DFT results

When Zn₂Au₈Ti (C2/m) is calculated with r2SCAN meta-GGA, the sizes of spin moments (with spin-orbit coupling, Ti) is 0.30 μB.
We ran r2SCAN+U on GaIn₂CeI₆ (R3) and found that its mean Bader basin volume (Ce) is 22.7 Å³, its mean Bader basin volume (In) is 34.6 Å³, its mean Bader basin volume (Ga) is 25.4 Å³ and its mean Bader basin volume (I) is 53.7 Å³.
When CaBaAsCl (R3m) is calculated with r2SCAN+rVV10, the energy above hull is 60 meV/atom, the cohesive energy is 4.16 eV/atom and the density is 3.85 g/cm³.
We ran r2SCAN meta-GGA on Ti₈CN₃ (C2/m) and found that its volume is 12.6 Å³/atom.
We ran r2SCAN meta-GGA on NbAs (Pnma) and found that its permittivity at 633 nm (ε1) is 7.2 and its permittivity at 633 nm (ε2) is 20.
When ScYSi₄CN₆ (P6₃mc) is calculated with r2SCAN meta-GGA, the distance to the next valence band is 0.00 eV.
When Y₅Si₂Te₂ (Cmce) is calculated with r2SCAN+rVV10, the log moment slope with log volume is 0.82 and the hydrostatic bulk modulus is 63.4 GPa.
We ran r2SCAN+rVV10 on Rb2TlAlSb2 (Ibam) and found that its volume is 35.8 Å³/atom.